According to r2SCAN ΔSCF on r2SCAN+rVV10 geometries, an N atom (bonded to 3 C, and to Hf of the surface) of intact adsorbed NMe3 on bare monoclinic HfO2(-111) (coverage 0.76 per nm²) (remark: not checked against measurements) has a core-level N 1s binding-energy shift (relative to N bonded to 3 C in gaseous NMe3) of 0.78 eV, an initial-state part of the N 1s shift (relative to N bonded to 3 C in gaseous NMe3) of 2.37 eV and a final-state (screening) part of the N 1s shift (relative to N bonded to 3 C in gaseous NMe3) of -1.59 eV.